r²SCAN gives AgZnVSO$_3$ (space group P1) a volume per atom of 16.9 Å³ per atom.